DFT results

| Compound | Symmetry | experimental value | Theory | Result |
|---|---|---|---|---|
| orthorhombic GdVO3 | - | density = 7.41 g/cm³ (perovskite, from unit-cell volume) | r2SCAN+U | mass density 7.38 g/cc; E_compound − E_competing phases -71 meV atom⁻¹ |
| V12O29 | C2/m | - | r2SCAN+U | mass density 3.70 g/cc; E_compound − E_competing phases 27 meV atom⁻¹; electronic density of states at the Fermi level N(EF) 0.06 per eV per atom |
| MnVO4 | Cmcm | - | r2SCAN+U | mass density 3.99 g/cc; E_compound − E_competing phases 29 meV atom⁻¹ |
| LaScSb | I4/mmm | - | r²SCAN | mass density 5.83 g/cc; E_compound − E_competing phases -16 meV atom⁻¹; crystal binding energy relative to isolated atoms 4.54 eV atom⁻¹; electronic density of states at the Fermi level N(EF) 0.66 per eV per atom |
| sinoite (Si2ON2) | - | density = 2.84 g/cm³ (sinoite, calculated density) | r²SCAN | mass density 2.80 g/cc; E_compound − E_competing phases -26 meV atom⁻¹; crystal binding energy relative to isolated atoms 6.18 eV atom⁻¹ |
| rocksalt TiC | Fm-3m | density = 4.938 g/cm³ (cubic) | revTPSS | mass density 4.94 g/cc; electronic density of states at the Fermi level N(EF) 0.14 per eV per atom |
| ScMg2Zn | I4/mmm | - | r²SCAN | mass density 3.28 g/cc; E_compound − E_competing phases 10 meV atom⁻¹; crystal binding energy relative to isolated atoms 2.42 eV atom⁻¹; electronic density of states at the Fermi level N(EF) 0.40 per eV per atom |
| PuMo2Si2C | P4/mmm | - | r²SCAN | mass density 8.92 g/cc; E_compound − E_competing phases -15 meV atom⁻¹; crystal binding energy relative to isolated atoms 5.70 eV atom⁻¹; electronic density of states at the Fermi level N(EF) 0.33 per eV per atom |
| Cs3OBr | P6_3/mmc | - | r2SCAN+rVV10 | mass density 4.57 g/cc; E_compound − E_competing phases -33 meV atom⁻¹; crystal binding energy relative to isolated atoms 2.91 eV atom⁻¹ |
| KErSe2 | R-3m | - | r2SCAN+rVV10 | mass density 5.43 g/cc; E_compound − E_competing phases -200 meV atom⁻¹ |
| CoZn3 | I4/mmm | - | r²SCAN | mass density 8.33 g/cc; E_compound − E_competing phases 34 meV atom⁻¹; crystal binding energy relative to isolated atoms 2.32 eV atom⁻¹; electronic density of states at the Fermi level N(EF) 0.13 per eV per atom |
| Ca5Y3Se8 | R-3m | - | r2SCAN+rVV10 | mass density 4.62 g/cc; E_compound − E_competing phases 15 meV atom⁻¹; crystal binding energy relative to isolated atoms 5.07 eV atom⁻¹; electronic density of states at the Fermi level N(EF) 0.33 per eV per atom |
| TlCr3S5 | C2/m | - | r²SCAN | mass density 5.00 g/cc; E_compound − E_competing phases -12 meV atom⁻¹; crystal binding energy relative to isolated atoms 4.01 eV atom⁻¹ |
| ordered BeTe0.5Se0.5 | P-4m2 | - | r2SCAN+rVV10 | mass density 4.74 g/cc; crystal binding energy relative to isolated atoms 3.91 eV atom⁻¹ |
| LiSi3P3 | Pbam | - | r²SCAN | mass density 1.99 g/cc; E_compound − E_competing phases 48 meV atom⁻¹; crystal binding energy relative to isolated atoms 3.96 eV atom⁻¹ |
| Ta3GaN | Cmcm | - | r²SCAN | mass density 14.59 g/cc; E_compound − E_competing phases 48 meV atom⁻¹; crystal binding energy relative to isolated atoms 7.02 eV atom⁻¹; electronic density of states at the Fermi level N(EF) 0.38 per eV per atom |
| KZnAs | P6_3/mmc | - | r2SCAN+rVV10 | mass density 3.86 g/cc; E_compound − E_competing phases -100 meV atom⁻¹; crystal binding energy relative to isolated atoms 2.48 eV atom⁻¹ |
| MgPt2Si2 | P4/nmm | - | r²SCAN | mass density 9.66 g/cc; E_compound − E_competing phases 112 meV atom⁻¹; crystal binding energy relative to isolated atoms 5.14 eV atom⁻¹; electronic density of states at the Fermi level N(EF) 0.36 per eV per atom |
| CaMg2Sb2 | P-3m1 | density = 3.95 g/cm³ (Al2CaSi2 type, direct density measurement) | r²SCAN | mass density 3.88 g/cc; E_compound − E_competing phases -98 meV atom⁻¹; crystal binding energy relative to isolated atoms 3.01 eV atom⁻¹ |
| Nb3AlC2 | P6_3/mmc | - | r²SCAN | mass density 6.79 g/cc; E_compound − E_competing phases -1 meV atom⁻¹; crystal binding energy relative to isolated atoms 6.99 eV atom⁻¹; electronic density of states at the Fermi level N(EF) 0.24 per eV per atom |
| Cd2Ge2AsP3 | C2 | - | r2SCAN+rVV10 | mass density 4.89 g/cc; E_compound − E_competing phases 3 meV atom⁻¹; crystal binding energy relative to isolated atoms 3.21 eV atom⁻¹ |
| Sr5Mn2N6 | C2/c | - | r²SCAN | mass density 4.75 g/cc; E_compound − E_competing phases 50 meV atom⁻¹; crystal binding energy relative to isolated atoms 4.25 eV atom⁻¹ |
| Ti3MoAl2 | P-3m1 | - | r²SCAN | mass density 5.10 g/cc; E_compound − E_competing phases -30 meV atom⁻¹; crystal binding energy relative to isolated atoms 4.90 eV atom⁻¹; electronic density of states at the Fermi level N(EF) 0.34 per eV per atom |
| GeI2Cl2 | C2/c | - | r2SCAN+rVV10 | mass density 3.65 g/cc; E_compound − E_competing phases 15 meV atom⁻¹; crystal binding energy relative to isolated atoms 2.63 eV atom⁻¹ |